{"compound": "(101)-oriented alpha-cristobalite SiO₂ with 4.9 Q3 Si-OH surface sites per nm²", "system": "band of the Hf-O stretch of OH bonded to Hf (mixed with the bend of OH bonded to Hf; the 2nd highest in wavenumber of 3 such; one mode per cell) at the reacting site before the step Hf-O-H* + GaMe3 → Hf-O-GaMe2* + CH4 (earlier: HfCl4 binds at O-H and loses Cl as HCl, then H2O replaces the grafted group's Cl with OH, releasing HCl (three times)), simulation cell of 1.6 nm²", "method": "r²SCAN+rVV10", "mean internuclear distance r of the bonds taking part in the stretch [Å]": 1.987, "Cartesian spring constant between the bonded atoms along the internuclear axis [eV/Å²]": 17.2}